CmVS$_3$ (space group Pnma, #62) by DFT-r2SCAN -> site-projected magnetic moment of curium 6.73 μB, m(V) -1.64 μB
La9Sn3N2 (space group P-3m1) by DFT-r2SCAN -> m(N) 0.05 μB